Computed values

TiGe (P4/mmm) | PBEsol+SOC | density of states N(E) averaged over approximately E_F ± 0.2 eV: 0.582 states/eV per atom | mean Fermi velocity ⟨v_F⟩: 4.008 10⁵ m/s
Rh2Ga2Ge (P-3m1) | LDA | density of states N(E) averaged over approximately E_F ± 0.2 eV: 0.549 states/eV per atom